Calculated properties

Rh7Co intermetallic (Fm-3m) / SCAN+rVV10 (remark: not the ground state) / DOS within ~0.2 eV of EF: 1.070 states/eV per atom / spin polarization near EF: -4.51 % / largest atomic spin magnetic moment: 2.274 Bohr magnetons
AlB2-type HfB2 (P6/mmm), +2.25% (10-10) biaxial strain, out-of-plane dimension fixed / DFT (PBEsol) / DOS within ~0.2 eV of EF: 0.097 states/eV per atom / energy difference ΔE with respect to the unstrained lattice: 19.65 meV/atom / average in-plane stress (tensile positive): 13.82 GPa
NbAuAl (P63/mmc) / r2SCAN+SOC / DOS within ~0.2 eV of EF: 0.623 states/eV per atom
rhombohedral Ni3C / SCAN / DOS within ~0.2 eV of EF: 0.618 states/eV per atom
Sr2Pt3Sn intermetallic (R-3m), in the Sr2Rh3Sn lattice / DFT (r2SCAN) / DOS within ~0.2 eV of EF: 0.469 states/eV per atom / directionally averaged bare plasma frequency: 5.158 eV / basal-plane Drude plasma energy ħω_p: 4.297 eV / free-carrier plasma energy in the c direction: 6.550 eV / directionally averaged resistivity–mean free path product: 12.74 10⁻¹⁶ Ω m² / product of resistivity and electron mean free path in the ab plane: 16.62 10⁻¹⁶ Ω m²
ScCdAg2 intermetallic (P4mm) / DFT (LDA) / DOS within ~0.2 eV of EF: 0.661 states/eV per atom / mean Fermi speed: 4.005 10⁵ m/s
TaNbSi2P2 (P4mm) / vdW-DF-cx / DOS within ~0.2 eV of EF: 0.239 states/eV per atom
tantalum ruthenium silicide (TaRu5Si4) (P4/mmm), P = 8 GPa / r2SCAN+SOC / DOS within ~0.2 eV of EF: 0.333 states/eV per atom
Ga5N2AsSb2 (Cm) / HISS / DOS within ~0.2 eV of EF: 0.073 states/eV per atom
Mo2RuNi intermetallic (I4/mmm) / DFT (PBEsol) / DOS within ~0.2 eV of EF: 0.539 states/eV per atom / mean Fermi speed: 6.184 10⁵ m/s / Voigt–Reuss–Hill shear modulus: 133.2 GPa / Young's modulus E in the Hill approximation: 345.8 GPa / C11: 381.4 GPa / C12: 261.6 GPa
Ti2Pd2Ni2InAl (P-4m2), in the Ti2Pd2Au2InAl lattice / DFT (PBEsol) / DOS within ~0.2 eV of EF: 0.879 states/eV per atom
Mn5Ga intermetallic (Cmmm) / DFT (LDA) / DOS within ~0.2 eV of EF: 1.065 states/eV per atom / spin polarization near EF: 37.14 % / largest atomic spin magnetic moment: 2.572 Bohr magnetons